| crystal | case | method | remark | result |
|---|---|---|---|---|
| amorphous SiO2 surface with 4.1 OH nm⁻² | etch step (*O)2SiF2 + HF(g) → (*O)SiF3 + *OH (HF breaking the Si-O back bond, with a neighbouring group of the surface as the proton's relay), initial Si site coordination: 2 F at 1.58/1.58 Å + 2 O at 1.59/1.61 Å, A_cell = 1.45 nm² | HSE06-D3(BJ)//r2SCAN+rVV10 | r2SCAN+rVV10 missed its lab check on barriers; one patch of a glass that a learned potential made; one site of one small amorphous model; the surface is metastable, as it has a lower form | intrinsic barrier from the adsorbed state 2.52 eV; apparent activation barrier relative to the separated reactants 1.94 eV |
| Si(001)-(2×1)-Cl surface with the in-plane lattice strained −1.5% from its unstrained value | reaction H2(g) + Cl* → H* + HCl(g) (exchange with a surface group; the two bonds swap partners) at a surface Si atom, in-plane supercell area 2.29 nm² | HSE06-D3(BJ)//r2SCAN+rVV10 | not checked against measurements | forward reaction barrier from the adsorbed state 2.05 eV; relative energy of the transition state (zero = separated reactants) 2.00 eV; reverse barrier from the adsorbed products 1.44 eV |